Calculated properties

With DFT-HSE06, we obtain for ReP4 in Pbca a calculated band gap of 1.43 eV. With r2SCAN+rVV10, we obtain for Na₂PmYTe₄ (sodium promethium yttrium telluride) in P2/m a formation energy of -1.58 eV per atom. With DFT-r2SCAN, we obtain for Ba₂Pd₃GaSn₄ intermetallic in P4̄m2 an electrons per atom (filled shells, Ga 4p) of 2.3, a band centre from the Fermi level (filled shells, Ga 4p) of -3.46 eV, an electrons per atom (filled shells, Sn 5s) of 1.5, a band centre from the Fermi level (filled shells, Sn 5s) of -7.32 eV, an electrons per atom (filled shells, Sn 5p) of 2.9 and a band centre from the Fermi level (filled shells, Sn 5p) of -2.60 eV. With DFT-r2SCAN, we obtain for HfZrIr6 in P4/mmm a shear modulus of 169 GPa, a Young's modulus of 425 GPa, a Poisson ratio of 0.26, a density of 19.2 g/cm³, a hydrostatic bulk modulus of 296 GPa and a universal anisotropy index of 0.53. Calculations on CsCuMn₂Cl₈ (cesium copper manganese chloride) in P3̄ with r2SCAN+U+rVV10 yield a quadrupole coupling size (Cu) of 2.33 MHz, a highest NQR line (Cu) of 1.16 MHz, a field gradient Vzz (Mn) of -1.31 ×10²¹ V/m², a field gradient's asymmetry (Mn) of 0.00, a quadrupole coupling size (Mn) of 10.4 MHz and a highest NQR line (Mn) of 3.13 MHz. With DFT-r2SCAN, we obtain for La3Mg2Pd3In in Amm2 a states at the Fermi level per eV per atom of its element (La 5d) of 0.95, a states at the Fermi level per eV per atom of its element (La 4f) of 0.12, a states at the Fermi level per eV per atom of its element (Pd 4d) of 0.14, a states at the Fermi level per eV per atom of its element (In 5s) of 0.050 and a states at the Fermi level per eV per atom of its element (In 5p) of 0.93. With DFT-r2SCAN, we obtain for HfNiIrGa intermetallic in I4̄m2 an elastic constant (C11) of 216 GPa, an elastic constant (C12) of 196 GPa, an elastic constant (C13) of 179 GPa, an elastic constant (C33) of 279 GPa, an elastic constant (C44) of 83.5 GPa and an elastic constant (C66) of 130 GPa. With r2SCAN+rVV10, we obtain for the 121Sb Mössbauer resonance in NaCa₂SbCl₈ in P2/m an isomer shift against InSb (Sb) of -10.86 mm/s, a quadrupole coupling (Sb) of -2.80 mm/s, a field gradient Vzz (Sb) of 6.40 ×10²¹ V/m² and a field gradient's asymmetry (Sb) of 0.05. With DFT-r2SCAN, we obtain for MgNi4Sb in F-43m a states at the Fermi level of 0.82 per eV per atom. Calculations on MgCuAuGa intermetallic in F4̄3m with DFT-r2SCAN yield a permittivity at 633 nm (ε1) of -0.09 and a permittivity at 633 nm (ε2) of 30. Calculations on La₃Mg₂Au₃Sn intermetallic in Amm2 with DFT-r2SCAN yield a volume of 25.3 Å³ per atom. With DFT-r2SCAN, we obtain for CrIr₃ intermetallic in Pm3̄m a colour CIELAB (L*) of 85, a colour CIELAB (a*) of -2, a colour CIELAB (b*) of -2 and a colour CIELAB (C*) of 3. With r2SCAN+rVV10, we obtain for RbTiPo₂ in C2/c a hole mass (along c) of 2.4 m_e. Calculations on Li₂TlCrF₈ (lithium thallium chromium fluoride) in Cmmm with r2SCAN+U yield a nearest neighbours (Cr–F) of 1.89 Å, a nearest neighbours (Li–F) of 1.97 Å and a nearest neighbours (Tl–F) of 2.06 Å. Calculations on HgIn₂F₂ (mercury indium fluoride) in I4/mmm with DFT-r2SCAN yield a mean Bader basin volume (Hg) of 32.9 Å³, a mean Bader basin volume (In) of 23.1 Å³ and a mean Bader basin volume (F) of 13.7 Å³. Calculations on Sr₂Pt₄Si₃Sb in P4̄m2 with DFT-r2SCAN yield a volume of 19.6 Å³ per atom. Calculations on Ca5Pt4 in C2/m with DFT-r2SCAN yield a bulk modulus of 62 GPa. With DFT-r2SCAN, we obtain for NaCd₂AlO₄ (sodium cadmium aluminum oxide) in I4̄2m a quadrupole coupling size (O) of 2.45 MHz and a highest NQR line (O) of 0.704 MHz. Calculations on Al11S16 in P-4m2 with DFT-r2SCAN yield a plasma frequency of 2.23 eV, a rms Fermi velocity of 5.62 ×10⁵ m/s, a resistivity times mean free path of 56.1 ×10⁻¹⁶ Ω m², a lowest plasma frequency of 2.03 eV, a highest plasma frequency of 2.32 eV and a resistivity times mean free path along best axis of 51.8 ×10⁻¹⁶ Ω m². Calculations on V₂Ni₃Si (vanadium nickel silicide) in R3̄m with DFT-r2SCAN yield a states at the Fermi level of 0.95 per eV per atom. With DFT-r2SCAN, we obtain for KMgNiIO6 in P312 an electron density of states mass of 0.48 m_e, an effective density of conduction states at 300 K of 8.3e+18 per cm³, a distance to the next conduction band of its spin of 0.95 eV, a distance to the conduction bottom of the other spin of 0.09 eV, a hole mass of 8.7 m_e and a hole density of states mass of 9.9 m_e. Calculations on La2GaGe3 in Fmmm with DFT-r2SCAN yield a formation energy of -0.76 eV per atom. Calculations on TlAgPuTe₃ (thallium silver plutonium telluride) in Cmcm with r2SCAN+rVV10 yield a distance to the next valence band of its spin of 0.00 eV. With DFT-r2SCAN, we obtain for NiAs-type RhBi an elastic constant (C11) of 174 GPa, an elastic constant (C12) of 112 GPa, an elastic constant (C13) of 92.1 GPa, an elastic constant (C33) of 213 GPa and an elastic constant (C44) of 62.3 GPa. With DFT-r2SCAN, we obtain for Ba₂UN₃ (barium uranium nitride) in Cmme an energy above hull of 37 meV/atom, a cohesive energy of 5.16 eV/atom, a density of 7.21 g/cm³ and a formation energy with spin-orbit coupling of -1.204 eV/atom. With DFT-r2SCAN, we obtain for quadruple perovskite SrCu₃Ti₄O₁₂ an elastic constant (C11) of 417 GPa, an elastic constant (C12) of 129 GPa and an elastic constant (C44) of 112 GPa. Calculations on Mg₂MnSbO₆ in P1 with DFT-HSE06 yield a calculated least direct gap of 2.95 eV and a calculated band gap with spin-orbit coupling of 2.93 eV. With DFT-r2SCAN, we obtain for CeAuGe (cerium gold germanide) in P6₃mc a states at Fermi level with spin-orbit coupling of 0.22 per eV per atom. With r2SCAN+rVV10, we obtain for Y₂Sc₂BiSb (yttrium scandium bismuth antimonide) in I4mm an absorption of a small sphere in water (400 to 700 nm) of 12 μm²/μm³ and an absorption of a small sphere in water (700 to 1350 nm) of 8.2 μm²/μm³. With r2SCAN+U shifted to the HSE06 gap, we obtain for KCr₃O₅ (potassium chromium oxide) in C2/m an onset of direct absorption at 1 per μm of 4.52 eV, a calculated onset above band gap of 0.35 eV, an onset of direct absorption at 10 per μm of 4.72 eV, a direct absorption at 589 nm of 0.00 per μm and an efficiency of an ideal solar cell 0.5 μm thick by direct absorption of 0.0 %. Calculations on Zr₂Pd₂GaBi intermetallic in I4̄2d with DFT-r2SCAN yield a calculated least direct gap of 0.56 eV and a calculated band gap with spin-orbit coupling of 0.53 eV. With r2SCAN+U+rVV10, we obtain for CsCoFe₂Cl₈ (cesium cobalt iron chloride) in P1̄ a mean Bader basin volume (Cs) of 38.1 Å³, a mean Bader basin volume (Co) of 10.5 Å³, a mean Bader basin volume (Fe) of 12.2 Å³ and a mean Bader basin volume (Cl) of 30.5 Å³.